DFT results

Formula	Space group	Case	Method	Result	observed
intermetallic Na2MgPb	P63/mmc	-	PBEsol	formation energy per atom -0.17 eV atom⁻¹	-
cubic potassium aluminate	-	-	PBE	crystal density 2.474 g/cm^3; average nearest-neighbour interatomic distance 2.148 Å; lattice parameter a 8.075 Å; average K-site bond length (20 nearest neighbors) 3.407 Å	a = 7.69 Å (cubic, high-cristobalite related)
cubic perovskite barium titanate	-	-	HSE06	theoretical smallest direct gap 3.190 eV	band gap = 3.41 eV (thermal gap from high-temperature equilibrium conductivity (above 600 C), conductivity minimum vs PO2)
hafnium tantalum nitride HfTaN2	P-6m2	-	PBEsol	D(E) averaged from about 0.2 eV below to about 0.2 eV above EF 0.331 states/eV per atom; mean magnitude of the group velocity on the Fermi surface 4.877 10⁵ m/s	-
Lu2Bi2AsCl	P3m1	at 2 GPa	r2SCAN+D3(BJ)	D(E) averaged from about 0.4 eV below to about 0.4 eV above EF 0.588 states/eV per atom	-
tungsten molybdenum oxide WMoO6	Fm-3m	-0.5% uniaxial strain along [111]	PET-OMat-S (machine-learned potential)	V/N 14.1 Å³/atom	-
Cr6PSb5	R32	on the lattice of Cr6PAs5	PBE	D(E) averaged from about 0.4 eV below to about 0.4 eV above EF 0.717 states/eV per atom; near-EF spin polarization 8.58 %; highest spin magnetic moment among all atomic sites 1.782 Bohr magnetons	-
WSSe	-	sheet, +1% biaxial strain in its plane	Stillinger-Weber (force field)	E_strain 2.762 meV/atom; average in-plane stress (tensile positive) 1.454 N/m	-
WSiC2	P3m1	+0.75% biaxial strain in the (0001) plane	PBEsol	D(E) averaged from about 0.2 eV below to about 0.2 eV above EF 0.260 states/eV per atom; mean magnitude of the group velocity on the Fermi surface 4.667 10⁵ m/s; E_strain 1.824 meV/atom; average in-plane stress (tensile positive) 3.491 GPa	-
gallium aluminum arsenide GaAlAs2	P3m1	-	PET-OMat-S (machine-learned potential)	compression modulus 63 GPa	-
Th2N2BrCl	P21/m	+1.5% biaxial strain in the (001) plane	r2SCAN+rVV10	electron band mass 0.69 m0	-
indium ruthenium fluoride InRuF4	P-43m	-	PBEsol	V/N 19.5 Å³/atom	-